Simulation summary

the hcp Ru (20-21)[1-210] symmetrical tilt grain boundary containing Ta (1.39 solute atoms per nm²) was studied in RPBE (remark: the same calculation in r2SCAN missed its lab check), where its minimum segregation energy over all sites, relative to the most stable bulk Ru site (negative if bound) equals -0.51 eV.